Simulation summary

formula	space group	functional	remark	magnetic moment [μB per atom]
Ti$_{4}$Ni$_{2}$P$_{5}$	R$\bar{3}$m, rhombohedral	r2SCAN	the magnetic order is undecided	0.06
TlCl3	C2/m	r2SCAN+rVV10	-	0.00
Ag₃RhCl₆	R3	r2SCAN	-	0.00
LaPd$_{3}$H	Pm$\bar{3}$m, cubic	r2SCAN+rVV10	-	0.00
RbTaWO6	Ima2	r2SCAN	-	0.00
La$_{3}$C$_{2}$O$_{2}$	I4/mmm, tetragonal	r2SCAN+rVV10	-	0.00
Nd$_{4}$Ti$_{3}$O$_{12}$	R$\bar{3}$, rhombohedral	r2SCAN	4f moments left out	0.00
NaBa$_{2}$VO$_{5}$	Pnma, orthorhombic	r2SCAN	-	0.00
MoO$_{3}$-II	-	r2SCAN+rVV10	-	0.00
CaIr	Pm$\bar{3}$m, cubic	PBE	-	0.00
Ag3Te2S	Cmcm	r2SCAN+rVV10	-	0.00
InTaS$_{2}$	R$\bar{3}$m, rhombohedral	r2SCAN	-	0.00
Hg$_{2}$P$_{3}$Cl	C2/c, monoclinic	r2SCAN+rVV10	-	0.00
CsRb2KF4	P4/mmm	BEEF-vdW	-	0.00
BaLa$_{3}$Ga$_{6}$	Amm2, orthorhombic	r2SCAN	-	0.00
HfTa	Cmme, orthorhombic	r2SCAN+rVV10	-	0.00